Formula, Space group, Theory, Remark, Relative energy E_rel (reference: Cm structure) [meV per atom]
ZnMgO2, P3m1, PBE, -, -0.47
Zn2SSe, P-4m2, LDA (VWN), doubtful: it includes the strain energy of another functional's geometry, 3.02
InAu, R-3m, PBE+D3(BJ), doubtful: it includes the strain energy of another functional's geometry, -51.79
LiAgF2, R-3m, PBEsol, -, -57.32
tantalum(V) oxide (Ta2O5), I4/mmm, SevenNet-l3i5+D3(BJ) (machine-learned potential), -, 128.4
SiSn, P6_3mc, r²SCAN, -, 30.36
SnSi2, Fm-3m, PBE, doubtful: it includes the strain energy of another functional's geometry, 596.3
zincblende SiGe, -, GFN1-xTB (tight binding), -, 0.26
VTiO4, I-4m2, revTPSS, doubtful: it includes the strain energy of another functional's geometry, 26.55
SnGe, F-43m, PBEsol, doubtful: it includes the strain energy of another functional's geometry, -53.97
zinc metasilicate (ZnSiO3), Pnma, LDA, doubtful: it includes the strain energy of another functional's geometry, -116.0